Simulation summary

1. ZnInGeAs3 in I-42d, (105) facet: r2SCAN+rVV10 E_surf 0.81 J/m^2
2. SrSnS3 in Pnma, (001) facet: r2SCAN+rVV10 E_surf 0.58 J/m^2